First-principles data

formula & space group & method & remark & m$_{h}$* (harmonic average over directions) [m_e] \\
\hline
Cs$_{2}$TaVCl$_{12}$ & P2/m, no. 10 & DFT-PBEsol & doubtful & 3.065 \\